{"formula": "NaCuTiF6", "sg": "P312", "xc": "HSE06+BSE", "binding energy Eb of the lowest-energy direct exciton [eV]": 1.003, "lowest bright exciton energy [eV]": 1.585, "lowest photon energy hν with α ≥ 10 μm⁻¹ [eV]": 1.485}
{"formula": "Cs2O8IBr", "sg": "I-4m2", "xc": "HSE06+BSE", "binding energy Eb of the lowest-energy direct exciton [eV]": 3.243, "lowest bright exciton energy [eV]": 2.984}